| formula | space group | system | theory | remark | result |
|---|---|---|---|---|---|
| NaAgSc2Te4 | P4/mmm | - | MS2 | - | DOS within ~0.4 eV of EF 0.268 states/eV per atom |
| MgSc4CdAl2 | R-3m | - | DFT (PBE) | - | DOS within ~0.4 eV of EF 0.674 states/eV per atom |
| Hf3Ta3BC5 | Cm | - | DFT (PBE) | - | DOS within ~0.4 eV of EF 0.264 states/eV per atom |
| Al3N2P | P3m1 | Fe substituting for Al (site 3 of 6), 1 in 18 | DFT (PBE) | - | DOS within ~0.4 eV of EF 0.129 states/eV per atom; spin polarisation in the vicinity of the Fermi level -47.28 %; total magnetic moment per cell 4.187 μ_B; maximum atom-resolved spin moment 3.319 μ_B |
| SnGeBi2Sb2Se8 | - | two-dimensional (2D) nanosheet | DFT (PBEsol) | - | DOS within ~0.4 eV of EF 0.149 states/eV per atom; mixing energy relative to isostructural SnGeBi4Se8 and SnGeSb4Se8 sheets 1.615 meV per atom |
| HfTaNbC3 | P3m1 | Ti substituting for Nb, 1 in 4 | DFT (PBE) | - | DOS within ~0.4 eV of EF 0.281 states/eV per atom |
| A15 Nb3Ge | Pm-3n | W substituting for Nb, 1 in 24 | r²SCAN+rVV10 | doubtful | DOS within ~0.4 eV of EF 0.895 states/eV per atom |
| HfMoN2 | P-6m2 | B on the N site (BN), sublattice concentration 1/18 | DFT (PBEsol) | - | DOS within ~0.4 eV of EF 0.254 states/eV per atom |
| CdZnPF | P-6m2 | Se substituting for P, 1 in 8 | LAK | doubtful: the cell isn't fully relaxed | DOS within ~0.4 eV of EF 0.047 states/eV per atom |
| Au4PbSiP4 | Amm2 | - | DFT (PBE) | - | DOS within ~0.4 eV of EF 0.287 states/eV per atom |
| TaW2Mo2N5 | P3m1 | O on the N site (ON) (next to 3 Mo and 3 W), sublattice concentration 1/20 | r²SCAN+D3(BJ)-ATM | - | DOS within ~0.4 eV of EF 0.422 states/eV per atom |
| 1T-NiTe2 | P-3m1 | - | revPBE | - | DOS within ~0.4 eV of EF 0.513 states/eV per atom |
| SnSi2Ge3 | P3m1 | - | DFT (PBE) | - | DOS within ~0.4 eV of EF 0.078 states/eV per atom |
| Mg2Mn2N | Cmmm | - | r²SCAN+rVV10 | - | DOS within ~0.4 eV of EF 0.446 states/eV per atom; maximum atom-resolved spin moment 4.087 μ_B |
| Ti3HfCN3 | P4/mmm | neutral missing Hf atom (VHf), 32-site supercell | DFT (PBEsol) | - | DOS within ~0.4 eV of EF 0.331 states/eV per atom |
| WCu | P4/mmm | neutral missing W atom (VW), -3% biaxial strain in the (001) plane, 32-atom supercell | optB88-vdW | - | DOS within ~0.4 eV of EF 0.659 states/eV per atom |
| MoRu5 | P-6m2 | - | DFT (LDA) | - | DOS within ~0.4 eV of EF 0.871 states/eV per atom |
| WN | P63mc | - | DFT (PBE) | - | DOS within ~0.4 eV of EF 0.653 states/eV per atom |
| TaNb3 | Fm-3m | - | DFT (PBEsol) | - | DOS within ~0.4 eV of EF 1.339 states/eV per atom; Γ-point frequency of the computational cell's topmost phonon branch 211.9 cm^-1; mixing energy relative to Nb and Ta in the Im-3m structure -1.479 meV per atom |
| PdTiMoS6 | Cm | - | r²SCAN+D3(BJ)+SOC | - | DOS within ~0.4 eV of EF 0.211 states/eV per atom |
| WSiC2 | P3m1 | In on the W site (InW) (site 1 of 2), sublattice concentration 1/8 | vdW-DF-cx | - | DOS within ~0.4 eV of EF 0.297 states/eV per atom |
| GePb2 | I-4m2 | - | DFT (PBE) | - | DOS within ~0.4 eV of EF 0.286 states/eV per atom |
| GeIn2Te4 | - | neutral Ge antisite on the In site (GeIn) in a sheet, 28-site supercell | DFT (PBEsol) | - | DOS within ~0.4 eV of EF 0.331 states/eV per atom |
| AgCd | Pm-3m | - | DFT (PBEsol) | - | DOS within ~0.4 eV of EF 0.251 states/eV per atom |